Computed values

Within MS0, Cu-site Ag in lanthanum copper oxide (LaCu₃O₄) (Pm3̄n) (1 in 12) is found to have a density of states N(E) averaged over approximately EF ± 0.4 eV of 0.369 states/eV per atom.